Calculated properties

Calculations on BaPb2O3 (Imma) with DFT (r2SCAN) yield a calculated band gap of 1.8 eV.